Simulation summary

With HSE06 on r2SCAN+rVV10 geometries, we obtain for Sr-site-substituted SrTiO<sub>3</sub> in the perovskite structure (4 Pb per 8 f.u.) (a single unstressed quasi-random cell) (remark: not checked against measurements) a relative energy ΔE referenced to 0.5 perovskite SrTiO<sub>3</sub> and 0.5 perovskite PbTiO<sub>3</sub> of 33.9 meV per formula unit.